Computed values

At the ωB97M-V/SMD//B3LYP-D4 with no outer waters level, [Cd(SO4)2(H2O)4]²⁻ dissolved in water (octahedral, singlet, ligand bound by 2 sulfuryl O; ligand, in any protonation state: sulfate) shows a Cd partial atomic charge (IAO) of 1.57 e, an average charge of one SO4 ligand from intrinsic atomic orbital analysis of -1.73 e, a mean q_IAO per H₂O ligand of -0.03 e and a maximum hydrogen IAO charge of 0.419 e.